First-principles data

Ni-decorated bcc Mo Σ3(110) twist GB, solute coverage of one atom per 0.84 nm²; RPBE (remark: the same calculation in r2SCAN missed its lab check); minimum segregation energy over all sites, relative to a substitutional site in bulk Mo (negative if bound): -0.36 eV
Ge at the Mo/TiN coincidence phase boundary, (110) plane of Mo against the N-terminated (111) plane of TiN, on the highest-compression Mo site, 1 solute per 0.98 nm², 14:13 surface-cell ratio, 0.8° in-plane rotation, TiN under 0.2% and -2.7% strain; r2SCAN (remark: not checked against measurements; an idealized interface, with no sites tried inside the TiN); solute segregation energy, referenced to a substitutional site in bulk Mo (negative values favour segregation): 1.96 eV